When a C atom (bonded to 3 H and In; one of 3 alike) of intact adsorbed InMe3 on hydroxylated α-cristobalite SiO₂(101) (single silanols, 4.9 OH/nm²) (areal coverage of 0.61 per square nanometer) is calculated with r²SCAN ΔSCF on r²SCAN+rVV10 geometries (remark: not checked against measurements), the core-level C 1s binding-energy shift (relative to C bonded to 3 H and In in gaseous InMe3) is -0.76 eV, the initial-state part of the C 1s shift (relative to C bonded to 3 H and In in gaseous InMe3) is -0.02 eV and the final-state (screening) part of the C 1s shift (relative to C bonded to 3 H and In in gaseous InMe3) is -0.74 eV.